Calculations on initially bare Si(111), with adatoms and rest atoms (2×2), after adsorbing 2.6 Cl per nm² (1.53 nm² cell) with r²SCAN+rVV10 (remark: a rebuilt layer, which a real surface needn't reach; this method missed its lab check on level shifts) yield a vacuum level shift relative to the unmodified surface, referenced to the electrostatic potential deep in the slab of 0.31 eV.
With r²SCAN+rVV10, we obtain for Cu2O(111) (initially clean) + 14.5 HCl(ads) per nm² (A = 1.24 nm² per surface cell) (remark: a rebuilt layer, which a real surface needn't reach) a vacuum level shift relative to the unmodified surface, referenced to the electrostatic potential deep in the slab of 0.49 eV.
With r²SCAN+rVV10, we obtain for Br-adsorbed GaAs(110) (θ = 17.7 Br/nm², initially adsorbate-free surface) (A = 1.35 nm² per surface cell) (remark: a lower structure may exist; a rebuilt layer, which a real surface needn't reach; this method missed its lab check on level shifts) a vacuum level shift relative to the unmodified surface, referenced to the electrostatic potential deep in the slab of 0.57 eV.
With HSE06//r²SCAN+rVV10, we obtain for the initially clean α-Al2O3(1-102) surface after adsorption of 0.8 HBr molecules per nm² (A = 1.22 nm² per surface cell) a vacuum level shift relative to the unmodified surface, referenced to the electrostatic potential deep in the slab of 0.56 eV.
Calculations on GaN(10-10) with one OH on each top Ga and one H on each top N, after 2.0 OH per nm² are replaced by Cl (A = 0.99 nm² per surface cell) with RPBE//r²SCAN+rVV10 yield a vacuum level shift relative to the unmodified surface, referenced to the electrostatic potential deep in the slab of 0.51 eV.
With r²SCAN+rVV10, we obtain for reconstructed hydroxylated tetragonal SrTiO3(001) with SrO termination, μ2-OH bridging two Sr plus lattice OH, after substitution of 5.0 OH/nm² by F (A = 1.21 nm² per surface cell) a vacuum level shift relative to the unmodified surface, referenced to the electrostatic potential deep in the slab of 1.34 eV.
Calculations on fluorinated anatase TiO2(101) with 5.2 terminal and 5.2 bridging F per nm², after replacement of 0.9 O per nm² by 2 F each (A = 1.16 nm² per surface cell) with HSE06//r²SCAN+rVV10 (remark: a rebuilt layer, which a real surface needn't reach) yield a vacuum level shift relative to the unmodified surface, referenced to the electrostatic potential deep in the slab of -0.31 eV.
With HSE06//r²SCAN+rVV10, we obtain for Si0.5Ge0.5(100)-(2×1), with one H on each dimer atom, after adsorbing 3.3 HF per nm² (A = 1.23 nm² per surface cell) (remark: a rebuilt layer, which a real surface needn't reach; one random arrangement of the alloy; r2SCAN+rVV10 missed its lab check on level shifts) a vacuum level shift relative to the unmodified surface, referenced to the electrostatic potential deep in the slab of 0.54 eV.